When Te on the O site in monoclinic hafnia (charge +1, spin 1/2, on the O site with 3 Hf at a mean 2.08 Å, about C1 symmetry, nucleus: O with 4 Hf at 2.17 to 2.26 Å, 2.85 Å from the atom with the most spin) is calculated with r2SCAN on HSE06 geometries (remark: this charge is never the stable one; in a test radical the isotropic part was over 25% off the all-electron value), the isotropic hyperfine interaction with the oxygen-17 nucleus is -34.5 MHz and the A<sub>dip</sub>(¹⁷O) (A∥ = A<sub>iso</sub> + 2A_dip) is -8.33 MHz.